DFT results

KRbNaInF6 (space group F-43m) / DFT (r2SCAN) (remark: doubtful: the cell and its end members may not have kept one structure) / E_mix (ref. Rb₂NaInF₆ and K₂NaInF₆, both Fm3̄m): 0.980 meV/atom